formula  symmetry  case  method  remark  result
YGa2  -  (11-20) film, about 8 Å thick, with Si for the outermost Ga  optB88-vdW  doubtful  density of states within about 0.2 eV of the Fermi level 0.450 states/eV per atom
ordered Cd0.5Zn0.5Te  #160  zinc-site manganese, 14.3% Mn substitution  DFT-PBE  -  net spin moment of the cell 5.001 μB; largest spin moment on one atom 4.221 μB